First-principles data

At the MACE-MPA-0+D3(BJ) (machine-learned potential) level, HgZnSeTe (P1) (P1-ordered, unlike-pair fraction 58%) shows a bulk modulus B_0 of 48 GPa.